Simulation summary

According to rev-vdW-DF2, In2Sb4Te9 [Cm] has a formation energy from the elements of -0.16 eV atom⁻¹.
At the GAM level, Fe2C(010) [Pbcm, No. 57] (9.7-Å-thick slab) shows a computed E_gap of 0.00 eV.
According to r2SCAN, vanadium substituting for Ti (next to 8 Ir and 4 Ti) in Ti5MnIr6 [P2/m, No. 10] (on 1 of 10 sublattice sites) (remark: not the ground state) has an a of 4.506 Å, a b-axis lattice constant of 5.861 Å, a c of 6.785 Å, a mean dopant-site bond length (CN = 12) of 2.763 Å and a per-atom volume change ΔV/V0 of -0.425 %.
At the PBEsol level, the point defect Gd(Ti) in half-Heusler TiPtGe (on 1 of 8 sublattice sites) shows an a of 5.982 Å, a mean dopant-site bond length (CN = 4) of 2.710 Å and a per-atom volume change ΔV/V0 of 3.167 %.
At the r2SCAN level, MgCoO3(0001) [R-3, No. 148] (9.0-Å-thick slab) shows a mean nearest-neighbour (NN) spacing of 1.878 Å, a slab thickness between the outermost nuclei of 6.707 Å and a smallest interatomic separation of 1.786 Å.
At the PBEsol level, a neutral S vacancy in Cs2Ni3S4 [Fmmm] (36-atom cell, from the pure elements) shows a ΔEf of 2.36 eV.
At the r2SCAN+SOC level, CsCuF3(100) [I4/mcm, No. 140] (6.5-Å-thick slab) shows a computed E_gap of 0.00 eV.
According to PBEsol, In4Al4PNAs6 [I-42m, No. 121] has a formation energy from the elements of -0.25 eV atom⁻¹.
At the HSE06 level, the point defect Mn(Nb) (site 1 of 3) in Nb5Mo [P4/mmm, No. 123] (on 1 of 20 sublattice sites) shows a density of states within about 0.4 eV of the Fermi energy of 0.928 states/eV per atom.
According to HSE06, the point defect Ga(Si) (next to 3 Ge and 1 Si) in ordered Ge0.75Si0.25 [C2, No. 5] (on 1 of 6 sublattice sites) has a computed max. energy gap near EF of 0.952 eV and a computed E_LUMO − E_HOMO of 0.000 eV.
At the BEEF-vdW level, Au3In5Sb [Imm2, No. 44] shows a formation energy from the elements of -0.14 eV atom⁻¹.
At the LDA level, TiV2(10-10) [P6_3/mmc, No. 194] (8.7-Å-thick slab) (remark: doubtful: it includes the strain energy of another functional's geometry) shows a surface energy γ of 2.35 J/m^2.
According to r2SCAN+rVV10, BaTl2S2 [R-3m, No. 166] has an incompressibility of 29 GPa.
At the HSE06 level, the point defect F(i)^× in RbAuF6 [R-3, No. 148] (24-site supercell, all Δμ = 0 relative to the elemental phases) shows a ΔEf of 0.98 eV.
At the SOGGA level, MnTa2S6 [C2/m, No. 12] shows a net magnetization of 0.13 Bohr magnetons per atom.
At the MVS level, the point defect H(i)^× in In5Sn2 [C2/m, No. 12] (cell size N_atoms = 28) shows a density of states within about 0.4 eV of the Fermi energy of 0.454 states/eV per atom.
According to PBEsol, the point defect Vac(O)^× in a sheet of VOF3 (cell size N_atoms = 40) (remark: doubtful) has an E_vac − E_CBM of 6.35 eV.
At the r2SCAN level, a neutral Ba vacancy in Ba2CaTaO6 [C2/m] (30-atom cell, from the pure elements) shows a ΔEf of 9.83 eV.
According to HSE06, the (100) surface of Y4CuIn [P21/m] (10.4 Å film) has a density of states within about 0.2 eV of the Fermi energy of 0.886 states/eV per atom.
At the PBEsol level, La2C2O [C2/c, No. 15] shows a lowest zone-center optical phonon frequency (negative if imaginary) of 88.12 cm⁻¹.
At the HISS level, the (11-20) surface of BaMoF6 [R-3m] (3.7 Å film) shows a computed E_gap of 3.67 eV.
According to TM, the point defect Cd(Ge) in orthorhombic MgGeN2 (on 1 of 8 sublattice sites) has a total magnetization of the cell of 2 Bohr magnetons and a highest spin moment of any atom of 0.360 Bohr magnetons.
At the r2SCAN+SOC level, SrLaAu3(010) [Cmcm, No. 63] (14.3-Å-thick slab) shows a density of states within about 0.2 eV of the Fermi energy of 0.588 states/eV per atom.
According to PBEsol, ZrTiPd6 [P63/mmc] has an incompressibility of 201 GPa.